Simulation summary

cubic InZr3N (Pm-3m) was studied in r²SCAN, where its formation energy from the elements equals -0.96 eV atom⁻¹.